Compound, Symmetry, System, Functional, Result
orthorhombic FeNiB₂, Amm2, +1.5% shear strain between [001] and [010], vdW-DF2, magnetic moment 0.3 μB per atom
AuGaC2O6, R-3, -, DFT-LDA, volume 10 Å³ per atom